Calculated properties

At the r²SCAN level, rhombohedral ZrNbFe$_{3}$Co in R3m, rhombohedral (remark: not the ground state; doubtful) shows a total magnetic moment per atom of 0.97 μB/atom.
According to MACE-MPA-0 (machine-learned potential), rhombohedral ScHf$_{2}$Rh$_{4}$Zn in R$\bar{3}$m, rhombohedral has an average volume per atom of 16.2 Å3/atom.
At the GGA-PBEsol level, the (001) surface of orthorhombic Ga$_{2}$GeO$_{5}$ in Cmcm, orthorhombic (14.4 Å film) shows an ionization energy of 7.05 eV.
According to r²SCAN, the point defect Mg$_{\mathrm{Nb}}$ (site 2 of 2) in monoclinic niobium ditelluride (1 in 9) has a density of states within about 0.4 eV of the Fermi energy of 0.513 states/eV per atom.
According to HSE, vanadium replacing chromium (next to 1 Cr, 1 Se and 5 Te) in monoclinic Cr$_{5}$Te$_{6}$Se$_{2}$ in C2/m, monoclinic (1 in 10) has a net spin magnetic moment per cell of 27.86 Bohr magnetons and a largest atomic spin magnetic moment of 3.433 Bohr magnetons.
At the r²SCAN+rVV10+SOC level, the point defect Pt$_{\mathrm{Ge}}$ (site 2 of 3) in trigonal IrGe$_{4}$ in P3$_{1}$21, trigonal (1 in 24) shows an energy of substitution of 0.12 eV.
According to HSE, Rb2AgNbSe4 in Fddd, no. 70 has a calculated smallest valence-to-conduction band gap at the same k-point of 2.669 eV.
According to HSE, a (010) film of Pd3Te2 (about 11 Å thick) has an E$_{vac}$ − E$_{F}$ of 4.74 eV.
According to r²SCAN, MgHfPtPd in F-43m has a density of states within about 0.4 eV of the Fermi energy of 0.500 states/eV per atom.
At the r²SCAN+D3(BJ) level, neutral In on the Na site (site 1 of 2) in Na2InBiI6 in R3 (40-atom cell, chemical potentials of the pure elements) shows a ΔE$_{f}$ of 2.19 eV.
At the GGA-PBEsol level, tetragonal NbV$_{4}$Fe$_{5}$ in P4/mmm, tetragonal shows a total magnetic moment per atom of 0.15 μB/atom.
According to GGA-PBEsol, monoclinic Hf$_{2}$TiPd$_{2}$Ni$_{2}$As$_{4}$ in Pm, monoclinic has a heat of formation of -0.81 eV atom⁻¹.
According to GGA-PBEsol, the (010) surface of monoclinic AgAuS$_{2}$ in C2/m, monoclinic (7.2 Å film) has an E$_{vac}$ − E$_{F}$ of 4.33 eV.
At the r²SCAN level, the (100) surface of tetragonal plutonium oxychloride in P4/nmm, tetragonal (9.8 Å film) shows a total magnetic moment per atom of 1.67 μB/atom.
At the vdW-DF3-opt1 level, monoclinic Mo$_{3}$SiGe$_{5}$ in C2, monoclinic shows a heat of formation of -0.16 eV atom⁻¹.
At the r²SCAN level, a neutral vanadium-on-zirconium antisite defect in cubic ZrV$_{4}$W in F$\bar{4}$3m, cubic (24-atom cell) shows an average displacement of first-nearest-neighbor atoms away from the defect site of -0.054 angstrom and a largest host-atom relaxation distance of 0.061 angstrom.
According to GGA-PBEsol, a film, in (001) orientation, of TaRh$_{2}$ (about 12 Å thick, with Ni for the outermost Rh) has an E$_{vac}$ − E$_{F}$ of 3.91 eV.
According to HSE, the (010) surface of Y2CrMnO6 in P21/c (11.3 Å film) (remark: not the ground state) has an ionization energy of 5.86 eV.
According to r²SCAN-L, the (001) surface of monoclinic lutetium orthovanadate in P2/c, monoclinic (5.1 Å film) (remark: doubtful: it includes the strain energy of another functional's geometry) has a surface energy σ of 0.57 J m-2.
At the r²SCAN level, monoclinic BaCaAu$_{2}$Bi$_{2}$ in C2/m, monoclinic shows an average volume per atom of 29.8 Å3/atom.
According to HSE, the (110) surface of inverse Heusler Fe$_{2}$NiGa (4.0 Å film) (remark: doubtful) has an E$_{vac}$ − E$_{F}$ of 4.29 eV.
According to GGA-PBEsol, the (010) surface of In4AlAs3Sb2 in Cm (4.4 Å film) has a surface energy σ of 0.44 J m-2.
According to HSE12, the point defect Si$_{\mathrm{In}}^{×}$ in a sheet of InSiS$_{3}$ (30-atom cell) has a calculated max. energy gap near E$_{F}$ of 1.606 eV, a calculated ε(lowest unoccupied) − ε(highest occupied) of 0.847 eV, a net spin magnetic moment per cell of 0.969 Bohr magnetons and a largest atomic spin magnetic moment of 0.274 Bohr magnetons.
According to GGA-PBEsol, the point defect Al$_{\mathrm{Co}}$ (next to 4 Co and 8 Ir) in orthorhombic Ir$_{5}$Co$_{3}$ in Cmmm, orthorhombic (1 in 12) has an energy of substitution of -1.54 eV.
According to PBEsol+D3(BJ), the (100) surface of tetragonal Sr$_{4}$SbTe$_{2}$Cl in I4/mmm, tetragonal (13.0 Å film) (remark: doubtful: it includes the strain energy of another functional's geometry) has a surface energy σ of 0.60 J m-2.
According to PET-OMat-S (machine-learned potential), orthorhombic NiSn$_{2}$ in Pnma, orthorhombic has an average volume per atom of 20.6 Å3/atom.
According to GGA-PBEsol, the (100) surface of tetragonal IrSn$_{4}$ in P4/nbm, tetragonal (9.5 Å film) has an E$_{vac}$ − E$_{F}$ of 4.29 eV.
According to rev-vdW-DF2, the point defect Sb$_{\mathrm{Sn}}$ in trigonal VSnS$_{2}$Se$_{2}$ in P$\bar{3}$m1, trigonal (1 in 4) has a density of states within about 0.4 eV of the Fermi energy of 0.483 states/eV per atom, a spin polarisation in the vicinity of the Fermi level of 53.65 %, a net spin magnetic moment per cell of 4.115 Bohr magnetons and a largest atomic spin magnetic moment of 1.160 Bohr magnetons.
At the r²SCAN50 level, a neutral S vacancy (site 2 of 6) in NaYP2S6 in P-1 (40-atom cell) shows a calculated max. energy gap near E$_{F}$ of 5.919 eV and a calculated ε(lowest unoccupied) − ε(highest occupied) of 5.919 eV.
At the optB88-vdW level, Au substituting for Rh in RhPt3 in I4/mmm (1 in 8) (remark: doubtful: it includes the strain energy of another functional's geometry) shows an energy of substitution of 0.49 eV.
According to DFT-LDA, an atomically thin sheet of monoclinic tritin tetroxide in P2$_{1}$/c, monoclinic (1 layer) has an ionization energy of 5.49 eV.
At the r²SCAN level, the point defect Al$_{\mathrm{Zn}}$ in monoclinic Sr$_{2}$ZnNSb in P2$_{1}$/m, monoclinic (1 in 8) shows a lattice constant a of 7.086 angstrom, a b of 4.197 angstrom, a lattice parameter c of 8.902 angstrom, a mean dopant–nearest-neighbour distance of 1.813 angstrom and a change in average atomic volume of 0.226 %.